Q: What does HSE06+D3 give for SnIr$_2$O$_7$ (tin iridium oxide) in No. 14?
A: The computed band gap is 1.16 eV.